DFT results

Formula, Symmetry, Functional, Magnetic moment [μB/atom]
ZrNb2N, "P4/nmm, tetragonal", r2SCAN, 0.00
Mg4CdSe5, P3m1, r2SCAN+rVV10, 0.00